WCo3Cu2 in #123 / PBEsol / lattice parameter a: 2.632 Å / c lattice constant: 9.992 Å / crystal density: 11.70 g/cm³ / average nearest-neighbor distance: 2.480 Å / average nearest-neighbor distance around Cu (CN = 8): 2.465 Å
Sn in #63 / PBEsol / transverse wave speed c_T in a polycrystalline solid: 1.841 km/s / elastic Debye temperature θ_D: 182.5 K; vs measured: Sn (I41/amd): transverse speed of sound 1670 m/s, or 1.67 km/s (298 K, rolled); Sn (white, I41/amd): Debye temperature 189 K
Pb3ZnS3Te in #160 / TASK / directionally averaged hole effective mass (harmonic mean): 0.561 mₑ
TaOCl2Br in #12 / rVV10 / mean atomic volume: 24 Å³/atom